Simulation summary

Cd3SeC3 [P-6m2], lattice fixed to that of Ca3SeC3; PBEsol; density of electronic states g(E) within roughly 0.2 eV on either side of the Fermi level: 0.431 states/eV per atom
Hf3Si2 [P4/mbm], -3% biaxial strain parallel to (110), zero out-of-plane strain; LAK; density of electronic states g(E) within roughly 0.2 eV on either side of the Fermi level: 0.586 states/eV per atom